Computed values

| Compound | Symmetry | Case | Functional | Remark | Initial-state Ge 2p core-level shift (CLS) in binding energy vs. pristine bulk, mean over 3 atoms 2.6 Å from the defect centre [eV] | Ge 2p binding energy shift relative to defect-free bulk in the initial-state approximation (single atom 2.9 Å from the defect centre) [eV] | Initial-state Ge 2p core-level shift (CLS) in binding energy vs. pristine bulk, mean over 3 atoms 3.2 Å from the defect centre [eV] | Initial-state Ge 2p core-level shift (CLS) in binding energy vs. pristine bulk, mean over 3 atoms 3.8 Å from the defect centre [eV] | Initial-state Ge 2p core-level shift (CLS) in binding energy vs. pristine bulk, mean over 5 atoms 4.3 Å from the defect centre [eV] |
|---|---|---|---|---|---|---|---|---|---|
| diamond-cubic Ge | Fd-3m | Zr on Ge's site, at the measured lattice, charge 0 | r2SCAN | such values missed their lab check; one k-point can split like atoms by about 0.3 eV | -0.61 | -0.12 | 0.13 | 0.12 | -0.05 |